## oP10-CrB<sub>4</sub>
PET-OMat-S (machine-learned potential) results
ΔE<sub>f</sub>: -0.3 eV/atom

## ordered Ba<sub>0.5</sub>Ca<sub>0.5</sub>Si<sub>2</sub> [P6/mmm, hexagonal], 2/2 superlattice
DFT-r2SCAN results
ΔE<sub>f</sub>: -0.4 eV/atom

## Mg<sub>2</sub>BeSSe<sub>2</sub> [Imm2, orthorhombic]
DFT-PBEsol results
ΔE<sub>f</sub>: -1.1 eV/atom

## Zr2ZnN [Cmcm]
PET-OMat-S (machine-learned potential) results
ΔE<sub>f</sub>: -1.1 eV/atom